Calculated properties

- Cu3AsSe4 [I-42m]: r2SCAN mean density of states in a window of roughly ±0.2 eV centred on EF 0.258 states/eV per atom
- TaSiC2 [Pm]: PBE volume 12.4 Å^3/atom
- Cd3Pb5O8 [Imm2]: r2SCAN (remark: doubtful) hole effective mass mh* harmonically averaged over directions 2.519 m0
- Na2V3S6Te [P-62m]: PBEsol volume 18.2 Å^3/atom
- NiPt [P-6m2]: LDA volume 12.8 Å^3/atom
- AgInSTe [Cc], P1 order with 67% unlike pairs: PBE energy relative to the I212121 ordering -11.92 meV atom⁻¹
- In5GaAs6 [Cm], +1.5% shear strain between [001] and [010]: PBEsol strain energy 0.524 meV atom⁻¹, shear stress σs 0.422 GPa
- LaSb [Fm-3m], on the lattice of YSb: LDA mean density of states in a window of roughly ±0.2 eV centred on EF 0.190 states/eV per atom, average vF 4.753 10⁵ m/s
- Sn2PtS5Se [Cm], +3% biaxial strain in the (100) plane: PBE+D3(BJ) (remark: doubtful: the k-points may have missed a band edge, or a crossing of bands) electron effective mass 1.18 m0
- K2FeGaAs2 [Cmce]: PBE max. atomic spin moment ms 2.750 μB
- SnCdS2 [P4/mmm]: PBEsol mean density of states in a window of roughly ±0.2 eV centred on EF 0.190 states/eV per atom, average vF 6.655 10⁵ m/s
- SnGeHf2O8 [Cmm2]: PBE density ρ 7.799 g/cm3, ⟨dNN⟩ 2.002 angstrom, a-axis length 6.735 angstrom, cell length b 6.744 angstrom, c-axis length 6.341 angstrom, average nearest-neighbor distance at the 6-coordinate Hf site 2.099 angstrom